r2SCAN predicts that Ta3AlC2 MAX phase has a bulk modulus of 238 GPa.